Calculated properties

Crystal, Symmetry, System, Functional, Energy of the lowest plasmon for the best-conducting or the mean polarisation [eV]
InPb2Te, "R-3m, No. 166", "wavelength: 532, thickness: 10", "PBE, for the best-conducting or the mean polarisation", 12.55